DFT results

When the band of the O-H stretch of hydrogen-bonded OH bonded to Si (the 2nd highest in wavenumber of 3 such; one mode per cell) at the reacting site after the step O-H* + Si(nPr)(OMe)3 → O-Si(nPr)(OMe)2* + MeOH on α-cristobalite SiO2(101) with 4.9 single silanols per nm² (1.6 nm² cell) is calculated with PBEsol (remark: such values missed their lab check in r2SCAN+rVV10; the product may have lower forms), the harmonic normal-mode frequency is 3327 cm^-1.
When the band of the antisymmetric deformation of CH3 bonded to N (mixed with the umbrella of CH3 bonded to N; the lower in wavenumber of 2 such; 3 modes per cell) at the reacting site after the step Si-H* + Hf(NEtMe)4 → Si-Hf(NEtMe)3* + HNEtMe on H–Si(111) (one Si–H bond per surface Si) (in-plane cell area of 1.2 nm²) is calculated with r²SCAN+rVV10 (remark: the product may have lower forms), the harmonic freq. (intensity-weighted avg.) is 1437 cm^-1 and the harmonic band position after H → D exchange is 1034 cm^-1.
When a loss peak (mostly the Mo-N stretch of N bonded to Mo and Si) in the infrared difference spectrum (after less before, reacting groups only, field normal to the surface, 20 cm-1 line width) of the step N-MoCl4* + NH3 → N-MoCl3(NH2)* + HCl (earlier: MoCl5 binds at N-H and loses Cl as HCl; one surface proton had also moved) on β-Si3N4(0001) with NH2 and NH coverages of 6.0 and 6.0 nm⁻² (in-plane cell area of 1.5 nm²) is calculated with r²SCAN+rVV10 (remark: such values missed their lab check in r2SCAN+rVV10; the product may have lower forms), the harmonic normal-mode frequency is 1094 cm^-1.